First-principles data

## second TS in the Zr-O bond-breaking reaction of the ZrO2 model cluster ZrF3-OZr(OH)3 with HF2⁻(aq), 3 further explicit waters, etchant at 1 mol/L, a path on which the metal first binds the new group; at this point: Zr-F forms and H transfer
ωB97M-V/SMD//B3LYP-D4 results
Zr-O Wiberg bond order (bond to the leaving group): 0.89
intrinsic atomic orbital charge on the central Zr: 1.89 e
intrinsic atomic orbital charge on the leaving O: -0.83 e
Zr-F Wiberg bond order (forming bond): 0.05

## Rh (space group Fm-3m), randomly placed interstitial B atoms, 12.0 per 100 lattice sites
PBEsol results
typical distance from B to the nearest B: 2.89 Å
typical distance from B to the nearest Rh: 2.00 Å
typical distance from Rh to the nearest Rh: 2.61 Å

## decomposition of adsorbed SiCl3OC(CH3)(CHC(CH3)(O)) to adsorbed acetylacetonate and adsorbed SiCl3 on the silicon-terminated (011) surface of PtSi (indexed with b < a < c), acac: acetylacetonate
rev-vdW-DF2 results
remark: not checked against measurements; a lower, chelated state may have been missed
reaction energy (each species adsorbed separately): -0.10 eV

## 4H-carborundum, defect pair of a B dopant on a C site and a C vacancy, 4H polytype, charge 0, spin 1/2, on the quasi-cubic site of C and the quasi-cubic site of C, about C1 symmetry, nucleus: Si with 3 C at 1.86 to 1.92 Å, 3.01 Å from the atom with the most spin
r2SCAN on HSE06 geometries results
remark: rough, as it's sensitive to the k-mesh; the isotropic part lacks core polarization
isotropic ²⁹Si hyperfine coupling a: -60.8 MHz
axial ²⁹Si hyperfine coupling b (A∥ = a + 2b): -10.0 MHz

## corundum (aluminum(III) oxide), Na dopant on an Al site, lowest-energy configuration for each charge state
HSE06 results
remark: the supercell may bias an open shell's anisotropy; not checked against measurements
transition level above the valence band top at a hydrostatic volume change of -1.5% (-1/-2): 1.538 eV
transition level above the valence band top at a hydrostatic volume change of +1.5% (-1/-2): 1.516 eV
transition level above the valence band top at -2% biaxial strain in the (001) plane (-1/-2): 1.559 eV
transition level above the valence band top at +2% biaxial strain in the (001) plane (-1/-2): 1.295 eV
transition level above the valence band top at -1% strain under uniaxial stress along [100] in the most favourable orientation (-1/-2): 1.551 eV
transition level above the valence band top at +1% strain under uniaxial stress along [100] in the most favourable orientation (-1/-2): 1.514 eV

## F adatom on Ru(0001) precovered with 9.8 F atoms per nm², slab area 1.02 × 10⁻¹⁴ cm² per cell
RPBE//rev-vdW-DF2 results
remark: the same calculation in rev-vdW-DF2 missed its lab check on clean surfaces
adsorption energy (negative if bound): -3.11 eV
change in adsorption energy from the clean surface (positive if weaker): 0.63 eV

## RhClBr⁻(g) → RhBr(g) + Cl⁻(g)
ωB97M-V//ωB97X-D3(BJ) results
remark: not checked against measurements
dissociation energy at 0 K: 2.86 eV

## amorphous SiO2 surface bearing 4.1 OH groups per nm², reaction [C5H13O2Si]* + Mo(cht)(CO)3 → [C5H13O2Si]Mo(cht)(CO)2* + CO (Mo(cht)(CO)3 = tricarbonyl(cycloheptatriene)molybdenum) at a full inhibitor layer of trimethoxy(propyl)silane (bound by Si(nPr)(OMe)3 + H* → SiC5H13O2* + CH4O; 2.8 per nm²), less one molecule per cell,, 1.45 nm² of surface per supercell
optB88-vdW//r2SCAN+rVV10 results
remark: not checked against measurements; one patch of a glass that a learned potential made; the slab has a lower form
reaction energy (from the separated reactants to the adsorbed products): 0.47 eV
reaction energy (from the separated reactants to the separated products): 0.64 eV

## SiF3 adsorbed on Si-terminated MnP-type RhSi(011) (axes b < a < c)
rev-vdW-DF2 results
shortest bond from adsorbate Si to surface Rh: 2.33 Å
longest F-Si bond length within the adsorbate: 1.62 Å

## Si(001) with an overlayer of SiO2 (model 3), O atom (bonded to 2 Si at 1.63 to 1.66 Å with an angle of 130°; 3.4 Å from the defect's centre; 0.8 Å into the amorphous SiO2 from the interface) at a Si dangling bond (backed by three Si) (charge 0; spin moment 1 μB; 0.9 Å into the Si from the interface) in a stack
PBEsol ΔSCF on HSE06 geometries results
remark: atoms' shifts narrowly missed their lab check; one small model of the interface; the mean of any spin-split line
core-level O 1s binding-energy shift (relative to the mean line inside the amorphous SiO2 without the defect): -1.11 eV

## reaction Ir(O)H2(g) + e⁻ → IrH2⁺(g) + O⁻(g) + e⁻
r2SCAN-D4//ωB97X-D3(BJ) results
remark: not checked against measurements
thermochemical threshold energy at 0 K: 12.27 eV

## NH2/NH-terminated amorphous Si3N4 (4.3 NH2/nm², 4.3 NH/nm²), inhibitor layer of CF3C2H4SH (bound by CF3C2H4SH + NH2* → C3H4SF3* + NH3), 1.16 nm² of surface per supercell
HSE06-D3(BJ)//r2SCAN+rVV10 results
remark: r2SCAN+rVV10 missed its lab check on layers' densities and losses; one patch of a glass that a learned potential made; the slab has a lower form; this layer may not form
saturation coverage (until sites run out or further molecules gain over 0.6 eV less than the first): 3.4 molecules per nm²

## the gas-phase dissociative ionization e⁻ + RhF2(NH2) → RhF(NH2) + F⁺ + 2 e⁻
r2SCAN-D4//ωB97X-D3(BJ) results
remark: not checked against measurements; a ground state's spin is unsure
thermochemical threshold energy at 0 K: 21.37 eV

## a-InGaZnO4, Ga atom (bonded to 4 O and 1 H; to 4 O without the defect; 1.88 Å from the defect) at interstitial H (charge -1; as H on metal; nearest metals In at 1.7 Å, Ga at 1.9 Å, Ga at 2.9 Å, In at 3.4 Å and In at 3.5 Å)
r²SCAN results
remark: such values missed their lab check; a learned potential made the glass; usually not the lowest form at this charge
quadrupole coupling C_Q of ⁷¹Ga: 20.3 MHz
field-gradient asymmetry η: 0.64

## 3C-gallium monophosphide, P self-interstitial, lowest-energy configuration for each charge state
HSE06 results
remark: not checked against measurements
transition level above valence band (+1/0): 1.19 eV
pressure coefficient of the transition level's height above the valence band (+1/0): -9 meV/GPa
pressure coefficient of the transition level's depth below the conduction band (+1/0): -11 meV/GPa

## Ru(C5H8NO4)(OH)(H2O)3⁺ (aq), octahedral, doublet, ligand bound by 1 amine N and 1 carboxyl O, protonated at carboxyl O; ligand, in any protonation state: L-glutamate
B3LYP-D4/C-PCM with no outer waters results
bond length from Ru to the ligand's carboxyl O: 2.001 Å
bond length from Ru to the ligand's amine N: 2.061 Å
bond length from Ru to hydroxide: 1.935 Å
shortest bond length from Ru to water: 2.112 Å
longest bond length from Ru to water: 2.162 Å

## substrate-free Hf0.5Zr0.5O2 film with a thickness of 5 cation layers, cut parallel to the (111) plane of the polar Pca21 crystal, spontaneous polarization along c, Hf/Zr/Hf/Zr plane sequence, bare slab
r2SCAN+rVV10 results
remark: not checked against measurements
mean cation Bader charge in cation layer 1 (counted from the polarization's positive face): 2.64 e
mean cation Bader charge in cation layer 2 (counted from the polarization's positive face): 2.67 e
mean cation Bader charge in cation layer 3 (counted from the polarization's positive face): 2.67 e
mean cation Bader charge in cation layer 4 (counted from the polarization's positive face): 2.68 e
mean cation Bader charge in cation layer 5 (counted from the polarization's positive face): 2.64 e

## reaction Ir(MeCp)(chd)(g) + 6 N2H4(g) → Ir(s) + 12 HCN(g) + 27/2 H2(g), chd: 1,3-cyclohexadiene
ωB97M-V with measured sublimation enthalpies results
remark: this method missed its lab check
reaction enthalpy at 298 K: 9.86 eV

## atomic F adsorbed on Ni-terminated δ-Ni2Si(100) (axes b < a < c)
rev-vdW-DF2 results
remark: this method missed its lab check on binding energies
harmonic free energy of adsorption at 10 Pa (200 °C): -3.72 eV
harmonic free energy of adsorption at 10 Pa (300 °C): -3.51 eV
harmonic free energy of adsorption at 10 Pa (400 °C): -3.31 eV

## a 5-layer stack of WS2 in AbA BcB CaC AbA CaC stacking, sites lettered from the bottom, anions in capitals
r2SCAN+rVV10 results
remark: not checked against measurements
conduction band minimum relative to the vacuum above (at K): -4.098 eV
share of the conduction band minimum on layer 1 from the bottom: 100 %
share of the conduction band minimum on layer 2 from the bottom: 0.00 %
share of the conduction band minimum on layer 3 from the bottom: 0.00 %
share of the conduction band minimum on layer 4 from the bottom: 0.00 %
share of the conduction band minimum on layer 5 from the bottom: 0.00 %

## diamond cubic elemental silicon, Nb at a substitutional site, M_tot = 0 μ_B at q = +1, M_tot = 1 μ_B at q = 0
HSE06 results
mass-weighted displacement ΔQ between the charge states (+1/0): 9.56 amu^½ Å
largest displacement of an atom between the charge states (+1/0): 0.86 Å

## diamond (carbon), H at a substitutional site, q = +1, H relaxed off-site, no electron–phonon scattering, defect density 1e20 cm⁻³
PBEsol (partly with r2SCAN force constants) + T-matrix and Boltzmann transport results
remark: the same calculation in r2SCAN missed its lab check on dopants that give free carriers; from a small supercell, whose images affect the defect strongly
reduction of the lattice thermal conductivity at 300 K: 71 %
added thermal resistivity at 300 K: 1.0 m K/kW

## Cl-adsorbed NiAl(110) (θ = 8.7 Cl/nm², initially adsorbate-free surface), reaction 1/2 Cl2(g) → Cl(surface), periodic surface cell, 0.92 nm² in area
rev-vdW-DF2//r2SCAN+rVV10 results
remark: r2SCAN+rVV10 missed its lab check
mean reaction energy (from zero up to this coverage): -1.99 eV
mean reaction energy (from 4.3 per nm² up to this coverage): -2.06 eV

## monoclinic gallium sesquioxide, oxygen divacancy, charge 0, on the O site with 3 Ga at 1.84 to 1.94 Å, atom: O with 4 Ga at 1.93 to 2.07 Å, 3.0 Å from the defect
PBEsol ΔSCF on r2SCAN geometries results
remark: such values missed their lab check
core-level O 1s binding-energy shift (relative to the same site in the perfect crystal): -0.35 eV
core-level O 1s binding-energy shift (relative to the mean over O's sites in the perfect crystal): -0.24 eV

## Ge (space group Fd-3m), recoiling Ge atom, bonded to 4 Ge, 144-atom cell at 0 K, kicked about 3° off [110], 37° from pointing at a bonded neighbour, on a line that passes 0.2 Å from the Ge atom 4.0 Å ahead, one trajectory after a recoil of 32.6 eV
HSE06 on r2SCAN geometries results
remark: not checked against measurements
energy stored in the relaxed damage: 6.36 eV

## conversion of surface-bound cyclo[C(CH3)(SiCl2)CHCHCHCH] to surface-bound cyclo[C(CH3)(SiCl)CHCHCHCH] and one chlorine adatom on the scandium/silicon-terminated (010) face of ScSi (cell edges c < a < b)
rev-vdW-DF2 results
Si-Cl distance in the transition state (breaking bond): 2.69 Å
magnitude of the transition state's imaginary frequency (rigid slab): 87 cm-1
net Bader charge on the adsorbate in the transition state: -1.27 e
zero-point correction to the forward barrier: -0.02 eV

## a-HfO2 (F coverage: 6.7 nm⁻²), reaction F* + aniline → NHPh* + HF, lateral cell area 1.19 nm², under 10 Pa of gas
transition-state theory on r2SCAN+rVV10 results
remark: this method missed its lab check on sticking probabilities; includes a rearrangement of the surface; one patch of a glass that a learned potential made; the slab has a lower form
log10 of the net rate per site in s⁻¹, ignoring competing reactions (150 °C): -13.5
log10 of the net rate per site in s⁻¹, ignoring competing reactions (250 °C): -8.3
log10 of the net rate per site in s⁻¹, ignoring competing reactions (350 °C): -6.3
log10 of the net rate per site in s⁻¹, ignoring competing reactions (450 °C): -5.3

## free-standing (110) slab of cubic (Fm-3m) ZrO2 with 7 cation layers, unpassivated, symmetry enforced
r2SCAN+rVV10 results
remark: the same calculation in HSE06 missed its lab check; keeps its phase only while its symmetry is held; the k-mesh can miss a band edge
ionisation energy (from the bulk band edge, mean of both faces): 5.61 eV

## reaction AlCpI* → Al(Cp)* + I* on Al-terminated γ-TiAl(110)
optB88-vdW//rev-vdW-DF2 results
remark: the same calculation in rev-vdW-DF2 missed its lab check; the top lies below the separated reactants or products
activation barrier from the adsorbed reactant: 0.07 eV

## gallium monoarsenide (space group F-43m), ordered substitutional alloy with B occupying 1/8 of the Ga sites, F-43m Ga7BAs8 cell, zero net charge, (111)[11-2] shear deformation with all other strains free to relax
r²SCAN results
distance between the Ga-As neighbours that the load stretches most (at 38.5% shear strain): 2.759 Å
distance between the Ga-As neighbours that the load stretches most (at 42% shear strain): 2.817 Å

## 4H-SiC (P63mc) with Ge on 2.78% of the Si sites (1.3×10²¹ cm⁻³), periodic array of neutral dopants, site beside 4 C (hexagonal), at the undoped r2SCAN lattice, site symmetry 3m, no spin-orbit coupling
r²SCAN results
remark: not checked against measurements; another form is close in energy, and other methods may prefer it
theoretical gap between the doped cell's filled and empty bands (at the sampled k-points): 2.613 eV

## amorphous indium gallium zinc oxide with an atomic ratio of In:Ga:Zn = 3:1:1, O atom (bonded to 2 Ga and 1 Zn; 3.61 Å from the defect) at an O vacancy (charge 0; the missing O was bonded to 2 In and 2 Zn; nearest metals In at 1.7 Å, Zn at 2.1 Å, In at 2.2 Å, Zn at 2.6 Å and Ga at 3.2 Å)
LAK on r2SCAN geometries results
remark: such values missed their lab check; a learned potential made the glass
quadrupole coupling C_Q of ¹⁷O: 4.57 MHz